Calculated properties

Compound; Theory; Remark; Shortest bond from adsorbate Sc to surface Al [Å]; Shortest bond from adsorbate Sc to surface Sc [Å]; Shortest bond from adsorbate C to surface Al [Å]; Shortest bond from adsorbate C to surface Sc [Å]; Shortest bond from adsorbate H to surface Sc [Å]; Longest C-C bond length within the adsorbate [Å]
Sc(cyclo[C(CH2)CHCHCHCH])(MeCp)2 adsorbed on Al/Sc-terminated Al3Sc(111); rev-vdW-DF2; a bond is so stretched that an adsorbate may be little more than its pieces; 2.80; 3.56; 2.10; 2.52; 2.26; 1.50